Calculated properties

Compound & Space group & System & Functional & Remark & Result \\
\hline
ferroelectric orthorhombic zirconium(IV) oxide & - & Er-for-Zr substitution & HSE06 & - & shortest Er–O bond length, q = +1 2.11 Å; Er off-site displacement, q = +1 0.26 Å; shortest Er–O bond length, q = -1 2.17 Å; Er off-site displacement, q = -1 0.04 Å \\
YAG (yttrium aluminium garnet) & Ia$\bar{3}$d & Er-for-Y substitution & DD-RSH-CAM & this charge state isn't settled & shortest Er–O bond length, q = +2 2.27 Å; Er off-site displacement, q = +2 0.23 Å; shortest Er–O bond length, q = 0 2.31 Å; Er off-site displacement, q = 0 0.00 Å \\
hexagonal lanthanum sesquioxide & P$\bar{3}$m1 & Er-for-La substitution & DD-RSH-CAM & - & shortest Er–O bond length, q = +2 2.17 Å; Er off-site displacement, q = +2 0.34 Å; shortest Er–O bond length, q = 0 2.23 Å; Er off-site displacement, q = 0 0.11 Å; shortest Er–O bond length, q = -1 2.21 Å; Er off-site displacement, q = -1 0.10 Å \\
MgO & Fm-3m & Er on Mg's site & r²SCAN & - & shortest Er–O bond length, q = 0 2.22 Å; Er off-site displacement, q = 0 0.06 Å \\
cubic Y2O3 & Ia-3 & Er on Y's site, on the 24d site with 6 O neighbours at a mean 2.28 Å & DD-RSH-CAM & this charge state isn't settled & shortest Er–O bond length, q = -2 2.23 Å; Er off-site displacement, q = -2 0.25 Å \\
anatase titanium(IV) oxide & - & Er-for-Ti substitution & DD-RSH-CAM & this charge state isn't settled & shortest Er–O bond length, q = +3 2.04 Å; Er off-site displacement, q = +3 0.56 Å; shortest Er–O bond length, q = +1 2.12 Å; Er off-site displacement, q = +1 0.09 Å; shortest Er–O bond length, q = 0 2.13 Å; Er off-site displacement, q = 0 0.03 Å \\
ordered Hf$_{0.5}$Zr$_{0.5}$O$_2$ & P$\bar{1}$ & Er-for-Zr substitution, atomically ordered alloy & DD-RSH-CAM & this charge state isn't settled & shortest Er–O bond length, q = +3 2.12 Å; Er off-site displacement, q = +3 0.53 Å; shortest Er–O bond length, q = +1 2.17 Å; Er off-site displacement, q = +1 0.20 Å; shortest Er–O bond length, q = -1 2.17 Å; Er off-site displacement, q = -1 0.04 Å \\